## cubic Cu2Na [Fd-3m]
r²SCAN+SOC results
average DOS within approximately ±0.4 eV of the Fermi level: 0.275 states/eV per atom

## tetragonal GeTeTh [I4/mmm], Sn-for-Ge substitution, 25% Sn-doped
DFT (PBEsol) results
remark: doubtful
average DOS within approximately ±0.4 eV of the Fermi level: 0.273 states/eV per atom

## L12 ScAl3 [Pm-3m]
DFT (LDA) results
average DOS within approximately ±0.4 eV of the Fermi level: 0.303 states/eV per atom

## orthorhombic Ge3LaRh [Fmm2], neutral Ge vacancy (5-fold site), +1.2% biaxial strain in the (110) plane of the ordered structure, 25-atom supercell
DFT (PBEsol) results
average DOS within approximately ±0.4 eV of the Fermi level: 0.357 states/eV per atom